| Compound | Symmetry | Functional | Result |
|---|---|---|---|
| Bi3KLi2S6 | #12 | r2SCAN meta-GGA | avg. Bader vol. (K) 19.0 Å3; avg. Bader vol. (Li) 4.4 Å3; avg. Bader vol. (Bi) 22.6 Å3; avg. Bader vol. (S) 32.5 Å3 |
| CoFe2Ga2IrTi2 | #115 | r2SCAN meta-GGA | avg. Bader vol. (Ti) 8.9 Å3; avg. Bader vol. (Fe) 12.7 Å3; avg. Bader vol. (Co) 13.9 Å3; avg. Bader vol. (Ir) 19.8 Å3; avg. Bader vol. (Ga) 12.0 Å3 |
| C11H8FeN4O7 | P-1 | r2SCAN+rVV10 | avg. Bader vol. (Fe) 9.0 Å3; avg. Bader vol. (C) 8.8 Å3; avg. Bader vol. (O) 17.6 Å3; avg. Bader vol. (N) 20.2 Å3; avg. Bader vol. (H) 1.8 Å3 |
| RbCmSiS4 | #62 | r2SCAN+rVV10 | avg. Bader vol. (Rb) 28.1 Å3; average QTAIM atomic volume of Cm 19.5 Å3; avg. Bader vol. (Si) 5.3 Å3; avg. Bader vol. (S) 31.2 Å3 |